[r2SCAN] BaAu2Sn2 in P4/nmm: E_form = -0.64 eV atom⁻¹
[r2SCAN] LuCoGa in Pnma: E_form = -0.46 eV atom⁻¹